crystal & case & method & remark & principal ²⁹Si hyperfine value (smallest in size) [MHz] & principal ²⁹Si hyperfine value (middle in size) [MHz] & principal ²⁹Si hyperfine value (largest in size) [MHz] \\
\hline
silicon (Si) & vacancy (VSi), charge +1, spin 1/2, about D2d symmetry, nucleus: Si with 4 Si at 2.35 to 2.39 Å, 3.9 Å from the atom with the most spin, mean of 8 alike & HSE06 & the ground state is unsure; may not be the lowest state of this charge; not fully relaxed; not the lowest state that a search found; the isotropic part lacks core polarization & -6.89 & -7.32 & -13.2 \\